According to GGA-PBEsol, the Sn_Pd⁰ defect in YPd₂Sn (space group P6₃/mmc, no. 194) (32-atom host supercell, chemical potentials taken from the elemental phases) (remark: doubtful) has a defect formation enthalpy ΔH_f of 1.12 eV. According to HSE, the V_Zn⁰ defect in Mg₄Zn₃ (space group P6/mmm, no. 191) (zinc-rich, 42 atoms/cell) (remark: doubtful: it includes the strain energy of another functional's geometry) has a defect formation enthalpy ΔH_f of 0.69 eV. At the r²SCAN level, the Bᵢ⁰ defect in CaLa₂Si₂ (space group P4/mbm, no. 127) (30-atom host supercell, chemical potentials taken from the elemental phases) shows a defect formation enthalpy ΔH_f of 1.29 eV. At the HSE level, a neutral Cu interstitial in GaAlSb2 (space group R3m) (32-atom cell, from the pure elements) (remark: doubtful: it includes the strain energy of another functional's geometry) shows a defect formation enthalpy ΔH_f of 1.62 eV. According to HSE, the V_Si⁰ defect in Sc₄Ga₃Si (space group Pmm2, no. 25) (32-atom host supercell, chemical potentials taken from the elemental phases) (remark: doubtful: it includes the strain energy of another functional's geometry) has a defect formation enthalpy ΔH_f of 2.86 eV. According to SOGGA, the V_Se⁰ defect in Cd₃Se₂Te (space group I4̄m2, no. 119) (30-atom host supercell, chemical potentials taken from the elemental phases) (remark: doubtful: it includes the strain energy of another functional's geometry) has a defect formation enthalpy ΔH_f of 2.99 eV. According to PET-MAD-S 1.6 (machine-learned potential), a neutral Hf vacancy (site 1 of 2) in Hf4CuGaC2 (space group P-6m2) (32-atom cell, from the pure elements) has a defect formation enthalpy ΔH_f of 4.66 eV. According to revTPSS, a neutral O interstitial in CaMg8Al4 (space group C2/m) (26-atom cell, from the pure elements) (remark: doubtful: it includes the strain energy of another functional's geometry) has a defect formation enthalpy ΔH_f of -4.85 eV. At the r²SCAN+D4 level, a neutral Kr interstitial in RbLiTeCl6 (space group P312) (27-atom cell, from the pure elements) shows a defect formation enthalpy ΔH_f of 0.37 eV. At the GGA-PBEsol level, a neutral Cu vacancy in Ca3Cu2Ni2As4 (space group P-3m1) (33-atom cell, from the pure elements) shows a defect formation enthalpy ΔH_f of 0.58 eV. At the rev-vdW-DF2 level, the Zrᵢ⁰ defect in ordered Hf₀.₂₅Zr₀.₇₅Se₂ (space group R3̄m, no. 166) (24-atom host supercell, chemical potentials taken from the elemental phases) (remark: doubtful: it includes the strain energy of another functional's geometry) shows a defect formation enthalpy ΔH_f of -1.66 eV. At the r²SCAN+SOC level, a neutral Te vacancy in Pb2SeTe (space group Pmm2) (32-atom cell, from the pure elements) (remark: doubtful: it includes the strain energy of another functional's geometry) shows a defect formation enthalpy ΔH_f of 1.87 eV. At the r²SCAN level, a neutral As vacancy in Zr5Si2As (space group Fmmm) (32-atom cell, from the pure elements) shows a defect formation enthalpy ΔH_f of 5.74 eV. According to MACE-MPA-0 (machine-learned potential), the V_Zr⁰ defect in Zr₂Ta₂WC₅ (space group C2/m, no. 12) (30-atom host supercell, chemical potentials taken from the elemental phases) has a defect formation enthalpy ΔH_f of 5.09 eV. According to PET-OMAD-S (machine-learned potential), the Hf_Nb⁰ defect (site 1 of 3) in HfNb₅C₄ (space group P1̄, no. 2) (30-atom host supercell, chemical potentials taken from the elemental phases) has a defect formation enthalpy ΔH_f of -0.30 eV. According to rVV10, the V_Br⁰ defect (site 8 of 8) in Ca₂HfThBr₁₂ (space group Pmm2, no. 25) (32-atom host supercell, chemical potentials taken from the elemental phases) has a defect formation enthalpy ΔH_f of 3.06 eV. At the PET-OMat-S (machine-learned potential) level, the V_La⁰ defect (site 2 of 2) in CaLa₂Se₄ (space group P2/m, no. 10) (28-atom host supercell, chemical potentials taken from the elemental phases) shows a defect formation enthalpy ΔH_f of 7.99 eV. According to SevenNet-l3i5 (machine-learned potential), the V_Ag⁰ defect in AgZn₄ (space group I4/mmm, no. 139) (silver-rich, 25 atoms/cell) has a defect formation enthalpy ΔH_f of 0.53 eV. At the HSE level, the V_La⁰ defect (site 2 of 2) in La₃GeSe₂ (space group Immm, no. 71) (30-atom host supercell, chemical potentials taken from the elemental phases) (remark: doubtful: it includes the strain energy of another functional's geometry) shows a defect formation enthalpy ΔH_f of 3.83 eV. According to HSE, the V_O⁰ defect (4-fold site) in K₄RuN₆O₁₂ (space group R3̄, no. 148) (46-atom host supercell, chemical potentials taken from the elemental phases) (remark: doubtful: it includes the strain energy of another functional's geometry) has a defect formation enthalpy ΔH_f of 2.51 eV. According to r²SCAN+rVV10, the V_Cs⁰ defect (11-fold site) in Cs₃MnI₅ (space group I4/mcm, no. 140) (36-atom host supercell, chemical potentials taken from the elemental phases) (remark: doubtful: it includes the strain energy of another functional's geometry) has a defect formation enthalpy ΔH_f of 4.66 eV. At the r²SCAN level, the As_P⁰ defect (site 1 of 4) in ordered AlP₀.₈As₀.₂ (space group Cm, no. 8) (50-atom host supercell, chemical potentials taken from the elemental phases) shows a defect formation enthalpy ΔH_f of 0.26 eV. At the GGA-PBEsol level, the V_In⁰ defect in NaIn₃ (space group Pm3̄m, no. 221) (indium-rich, 32 atoms/cell) shows a defect formation enthalpy ΔH_f of 0.55 eV. According to r²SCAN, the Co_Fe⁰ defect (next to 1 Co and 11 Ni) in Fe₃CoNi₈ (space group Cmmm, no. 65) (24-atom host supercell, chemical potentials taken from the elemental phases) has a defect formation enthalpy ΔH_f of 0.58 eV. At the DFT-LDA level, a neutral Al interstitial in Ga6AlAs4Sb3 (space group P1) (28-atom cell, from the pure elements) (remark: doubtful: it includes the strain energy of another functional's geometry) shows a defect formation enthalpy ΔH_f of 2.13 eV. At the AM05 level, the V_Mg⁰ defect (site 2 of 2) in Mg₃Zn₄O₇ (space group C2, no. 5) (28-atom host supercell, chemical potentials taken from the elemental phases) (remark: doubtful: it includes the strain energy of another functional's geometry) shows a defect formation enthalpy ΔH_f of 8.10 eV. According to r²SCAN, a neutral Mn-on-Y antisite in BaYMnS4 (space group P21/m) (28-atom cell, from the pure elements) has a defect formation enthalpy ΔH_f of 4.56 eV. At the HSE level, a neutral Sn vacancy in Pd9AgSn2 (space group P4/mmm) (24-atom cell, from the pure elements) (remark: doubtful: it includes the strain energy of another functional's geometry) shows a defect formation enthalpy ΔH_f of 3.97 eV. At the HSE level, the W_Ti⁰ defect in HfWTi₂O₈ (space group C2/m, no. 12) (36-atom host supercell, chemical potentials taken from the elemental phases) (remark: doubtful: it includes the strain energy of another functional's geometry) shows a defect formation enthalpy ΔH_f of 4.56 eV. At the r²SCAN level, the Nᵢ⁰ defect in Ti₈N₃O (space group C2/m, no. 12) (36-atom host supercell, chemical potentials taken from the elemental phases) shows a defect formation enthalpy ΔH_f of -3.53 eV. According to HSE, a neutral Se vacancy (site 2 of 2) in Cd2ZnS2Se (space group Cm) (24-atom cell, from the pure elements) has a defect formation enthalpy ΔH_f of 2.68 eV. At the HSE06+D3(BJ) level, a neutral Se vacancy (site 1 of 2) in PtSeTe (space group C2/m) (36-atom cell, from the pure elements) (remark: doubtful: it includes the strain energy of another functional's geometry) shows a defect formation enthalpy ΔH_f of 2.08 eV.